Simulation summary

Formula  System  Theory  Remark  Result
bare Ru(0001)  H2O adsorbed on a full inhibitor layer of butylphosphonic acid (bound by BuPO3H2 → PC4H10O3* + ½ H2; 5.7 per nm²), 1.57 nm² cell, gas at 10 Pa  transition-state theory on rev-vdW-DF2//r2SCAN+rVV10  r2SCAN+rVV10 missed its lab check on layers' densities and losses; includes a rearrangement of the surface  log10 of the equilibrium fractional coverage by the intact molecule, ignoring reactions (250 °C) -7.8
amorphous HfO<sub>2</sub> with 6.7 OH per 100 Å² of surface  butylphosphonic acid adsorbed, 1.19 nm² supercell, gas pressure 10 Pa  transition-state theory on r2SCAN+rVV10  not checked against measurements; one patch of a glass that a learned potential made  log10 of the equilibrium fractional coverage by the intact molecule, ignoring reactions (250 °C) 0.0
β-Si<sub>3</sub>N<sub>4</sub>(0001) with mixed OH/NH termination (6.0 and 6.0 groups per nm², respectively)  tetrakis(dimethylamido)molybdenum adsorbed, 1.50 nm² supercell, gas pressure 10 Pa  transition-state theory on HSE06-D3(BJ)//r2SCAN+rVV10  not checked against measurements; the slab has a lower form  log10 of the equilibrium fractional coverage by the intact molecule, ignoring reactions (250 °C) -5.2
amorphous Ta<sub>2</sub>O<sub>5</sub> with 4.7 OH per 100 Å² of surface  MoCl5 adsorbed on a full inhibitor layer of aniline (bound by aniline + OH* → C6H6N* + H2O; 3.9 per nm²), 1.27 nm² supercell, gas pressure 10 Pa  transition-state theory on optB88-vdW//r2SCAN+rVV10  not checked against measurements; its electronic state is in doubt; one patch of a glass that a learned potential made; the adsorbed precursor is ionized, so this holds only at about one per cell; the slab has a lower form; with estimated vibrations  log10 of the equilibrium fractional coverage by the intact molecule, ignoring reactions (400 °C) -6.2
bare W(110)  HfCl4 adsorbed on a full inhibitor layer of p-toluidine (bound by toluidine → C7H8N* + ½ H2; 2.0 per nm²), less one molecule per cell,, 1.48 nm² cell, gas at 10 Pa  transition-state theory on rev-vdW-DF2//r2SCAN+rVV10  not checked against measurements; with estimated vibrations  log10 of the equilibrium fractional coverage by the intact molecule, ignoring reactions (250 °C) 0.0
bare (100) face of TiN  (tert-butyl)(dimethylamino)dimethylsilane adsorbed, 1.16 nm² supercell, gas pressure 10 Pa  transition-state theory on optB88-vdW//r2SCAN+rVV10  not checked against measurements  log10 of the equilibrium fractional coverage by the intact molecule, ignoring reactions (250 °C) -6.2
methylated amorphous SiO<sub>2</sub> with 2.8 × 10¹⁴ Si-CH<sub>3</sub>/cm² and 1.4 × 10¹⁴ OH/cm² (SiOCH model)  dicarbonyl(cyclopentadienyl)(ethyl)ruthenium adsorbed on a full inhibitor layer of bis(dimethylamino)dimethylsilane (bound by SiMe2(NMe2)2 + H* → SiC4H12N* + C2H7N; 0.7 per nm²), 1.45 nm² supercell, gas pressure 10 Pa  transition-state theory on rev-vdW-DF2//r2SCAN+rVV10  not checked against measurements; one patch of a glass that a learned potential made; the slab may have a lower form; with estimated vibrations  log10 of the equilibrium fractional coverage by the intact molecule, ignoring reactions (250 °C) -9.2
OH-covered wurtzite CoO(0001) (5.7 bridging OH/nm²) as a model for the native oxide on Co  bis(ethylcyclopentadienyl)ruthenium adsorbed on a full inhibitor layer of aniline (bound by aniline + OH* → C6H6N* + H2O; 3.6 per nm²), 1.40 nm² supercell, gas pressure 10 Pa  transition-state theory on optB88-vdW//r2SCAN+rVV10  not checked against measurements; this method nearly closes the oxide's gap; with estimated vibrations  log10 of the equilibrium fractional coverage by the intact molecule, ignoring reactions (250 °C) -5.9